DFT results

YCu3I6 in Pmn21 / r²SCAN+rVV10 / density 5.34 g/cm³ / energy above competing phases 28 meV/atom / cohesive energy 3.28 eV/atom
As3Ga3HgSe2Zn in No. 8 / r²SCAN+rVV10 / density 6.04 g/cm³ / energy above competing phases 26 meV/atom / cohesive energy 3.08 eV/atom
Cu4LiTh in No. 216 / r²SCAN / density 8.77 g/cm³ / energy above competing phases 2 meV/atom / cohesive energy 3.97 eV/atom / states at Fermi level 0.55 per eV per atom
MgRh2Sn2 in No. 164 / HSE06 / density 8.44 g/cm³ / energy above competing phases 22 meV/atom
AgCsS3Te in No. 14 / r²SCAN+rVV10 / density 4.43 g/cm³ / energy above competing phases -30 meV/atom / cohesive energy 3.15 eV/atom
O14Sc7Y3 in No. 38 / r²SCAN / density 4.79 g/cm³ / energy above competing phases 37 meV/atom / cohesive energy 7.07 eV/atom / states at Fermi level 0.11 per eV per atom
Ac2AlGaO6 in No. 225 / r²SCAN / density 9.04 g/cm³ / energy above competing phases -2 meV/atom / cohesive energy 6.33 eV/atom
CoGa2RuY2 in No. 26 / r²SCAN / density 7.10 g/cm³ / energy above competing phases 34 meV/atom / cohesive energy 4.68 eV/atom / states at Fermi level 0.61 per eV per atom
Ca2O2Ru3Zr4 in No. 139 / r²SCAN / density 7.08 g/cm³ / energy above competing phases 144 meV/atom / cohesive energy 6.10 eV/atom / states at Fermi level 0.22 per eV per atom
LiO4Pd3 in No. 47 / r²SCAN / density 6.95 g/cm³ / energy above competing phases 28 meV/atom / cohesive energy 4.07 eV/atom / states at Fermi level 0.24 per eV per atom
Hf3PoTeTi in No. 99 / LDA / density 11.17 g/cm³ / energy above competing phases 46 meV/atom / states at Fermi level 0.74 per eV per atom
BaI4Sr in No. 10 / r²SCAN+rVV10 / density 4.21 g/cm³ / energy above competing phases 65 meV/atom / cohesive energy 3.62 eV/atom
BaBi2CsNb3O12 in No. 155 / PBEsol / density 5.60 g/cm³ / energy above competing phases 87 meV/atom
tetragonal LaO4V / r²SCAN+U / density 4.62 g/cm³ / energy above competing phases -170 meV/atom
N6Y5Zr in No. 194 / r²SCAN / density 6.06 g/cm³ / energy above competing phases 56 meV/atom / cohesive energy 6.50 eV/atom / states at Fermi level 0.10 per eV per atom
CdAl2GeAs4 in I-42m / r²SCAN / density 4.67 g/cm³ / cohesive energy 3.33 eV/atom
O4SSn in No. 63 / r²SCAN / density 3.96 g/cm³ / energy above competing phases 117 meV/atom / cohesive energy 4.32 eV/atom; vs measured: O4SSn (Pnma): density 4.15 g/cm³ (experimental, not X-ray)
Cr3Mg2N5 in No. 166 / r²SCAN / density 4.99 g/cm³ / energy above competing phases 24 meV/atom / cohesive energy 4.63 eV/atom / states at Fermi level 0.69 per eV per atom
Ca4MgTe5 in No. 166 / r²SCAN+rVV10 / density 4.43 g/cm³ / energy above competing phases 33 meV/atom / cohesive energy 4.03 eV/atom
N3Ta2Ti in No. 194 / r²SCAN / density 12.12 g/cm³ / energy above competing phases 54 meV/atom / cohesive energy 7.33 eV/atom / states at Fermi level 0.27 per eV per atom
AlBe2SbTe2 in No. 36 / r²SCAN+rVV10 / density 4.76 g/cm³ / energy above competing phases 50 meV/atom / cohesive energy 3.56 eV/atom
La5N14Th3Ti4 in No. 99 / r²SCAN / density 7.59 g/cm³ / energy above competing phases 35 meV/atom / cohesive energy 6.52 eV/atom / states at Fermi level 0.08 per eV per atom
MgCu4Sn in F-43m / r²SCAN / density 7.73 g/cm³ / energy above competing phases -23 meV/atom / cohesive energy 3.54 eV/atom / states at Fermi level 0.14 per eV per atom
BaAgTeF in P4/nmm / r²SCAN+rVV10 / density 6.65 g/cm³ / energy above competing phases -57 meV/atom / cohesive energy 4.41 eV/atom
GdSc23SbTe11S24 in Pm / r²SCAN+rVV10 / density 3.85 g/cm³ / cohesive energy 5.33 eV/atom
AsSe3Tl3 in No. 160 / r²SCAN+rVV10 / density 7.63 g/cm³ / cohesive energy 2.97 eV/atom; vs measured: density 7.83 g/cm³
HfSn2 in No. 70 / r²SCAN / density 9.19 g/cm³ / energy above competing phases 98 meV/atom / cohesive energy 4.46 eV/atom / states at Fermi level 0.58 per eV per atom
Na5Sb3Sc2Se10 in No. 166, ISPIN = 1 / r²SCAN+rVV10 / density 4.67 g/cm³ / cohesive energy 3.64 eV/atom
Zr6TaIn3C6Bi2 in P-3m1 / r²SCAN+rVV10 / density 8.13 g/cm³ / states at Fermi level 0.271 per eV per atom
BeCN2 in Cmc21 / r²SCAN+rVV10 / density 2.72 g/cm³ / energy above competing phases -106 meV/atom / cohesive energy 5.94 eV/atom
GeTe in Pnma / r²SCAN+rVV10 / density 5.84 g/cm³ / energy above competing phases 58 meV/atom / cohesive energy 3.28 eV/atom; vs measured: GeTe (R3m): cohesive energy 589 kJ/mol (heats of formation); GeTe (rhombohedral, low-temperature, R3m): density 6.29 g/cm³ (x-ray density)
HfSe2Si6TiZr2 in No. 51 / r²SCAN / density 5.98 g/cm³ / energy above competing phases 7 meV/atom / cohesive energy 5.50 eV/atom / states at Fermi level 0.16 per eV per atom